DFT results

## hexagonal Ti<sub>2</sub>TaW<sub>2</sub>C<sub>5</sub> (P6<sub>3</sub>/mmc)
r2SCAN results
V/N: 10 A^3/atom

## Ti23RuO48 (Cm)
r2SCAN+U results
heat of formation: -3.2 eV per atom

## tetragonal GaAl<sub>2</sub>Sb<sub>3</sub> (I-4m2)
r2SCAN results
V/N: 29 A^3/atom

## monoclinic MgMn<sub>3</sub>Au<sub>2</sub>Te<sub>12</sub>(100) (P2/m)
RPBE results
H adsorption energy (RPBE): 0.26 eV
CO adsorption energy (RPBE): -0.01 eV
E<sub>ads</sub>(H) − E<sub>ads</sub>(CO) (RPBE): 0.27 eV

## WGa4 (Im-3m)
r2SCAN results
net spin moment: 0.0 μ_B/atom

## trigonal YGa<sub>3</sub>Te<sub>6</sub>(20-21) (P-31c)
r2SCAN+rVV10 results
surface energy σ: 0.4 J m⁻²

## cubic Cd<sub>2</sub>V<sub>2</sub>O<sub>7</sub> (Fd-3m)
r2SCAN+U results
G-modulus: 98 GPa
Young's modulus: 253 GPa

## La8O8NS2F (P2/m), (11-2) surface
G0W0@r2SCAN, with the vacuum from r2SCAN results
IP (G0W0, most stable surface): 4.75 eV
G0W0 electron affinity: 1.19 eV